Simulation summary

Compound & Symmetry & System & Functional & Remark & Result \\
\hline
Cs$_{2}$Cu$_{2}$SSe & Amm2, No. 38 & - & MACE-MPA-0+D3(BJ) (machine-learned potential) & - & lowest optical phonon at the zone centre (negative if imaginary) 31.48 cm⁻¹ \\
TaV$_{2}$Si$_{6}$ & C222, No. 21 & - & PBEsol & - & lowest optical phonon at the zone centre (negative if imaginary) 134.9 cm⁻¹ \\
InBAl6N8 & P3m1 & - & PET-MAD-S 1.6 (machine-learned potential) & - & lowest optical phonon at the zone centre (negative if imaginary) 63.97 cm⁻¹ \\
NbAs & I4$_{1}$md, No. 109 & +2% biaxial strain in the (110) plane, other dimensions held & vdW-DF3-opt2 & - & lowest optical phonon at the zone centre (negative if imaginary) 139.3 cm⁻¹ \\
SrGeN$_{2}$O$_{8}$ & C2/m, No. 12 & - & r2SCAN & - & lowest optical phonon at the zone centre (negative if imaginary) 21.01 cm⁻¹; mean electronic relative permittivity 3.303; long-wavelength refractive index (mean over directions) 1.817 \\
ordered In$_{0.5}$Al$_{0.5}$Sb & P$\bar{4}$m2, No. 115 & -1.6% biaxial strain in the (001) plane & HSE06 & - & lowest optical phonon at the zone centre (negative if imaginary) 39.66 cm⁻¹ \\
B$_{4}$P$_{2}$AsSb & Amm2, No. 38 & - & PET-OMAD-S+D3(BJ) (machine-learned potential) & - & lowest optical phonon at the zone centre (negative if imaginary) 105.7 cm⁻¹ \\
α-SnS & Pnma & +2.4% biaxial strain in the (010) plane, other dimensions held & PBEsol & doubtful: it relaxed to a cell whose proportions differ from the given one's by over 8% & lowest optical phonon at the zone centre (negative if imaginary) 35.37 cm⁻¹ \\